{"formula": "La₃AlGe(131) surface", "sg": "Fmmm, No. 69", "xc": "r²SCAN", "remark": "perhaps lowered by a distortion", "surface energy [J/m²]": 0.90}
{"formula": "Fe3Al", "sg": "Fm-3m", "case": "(331) surface", "xc": "r²SCAN", "surface energy [J/m²]": 2.29}
{"formula": "Ag2GaAlTe4", "sg": "I-4", "case": "(110) surface", "xc": "r²SCAN", "remark": "perhaps lowered by a distortion", "surface energy [J/m²]": 0.47}
{"formula": "AgCuAl2Te4", "sg": "I-4", "case": "(102) surface", "xc": "r²SCAN", "surface energy [J/m²]": 0.39}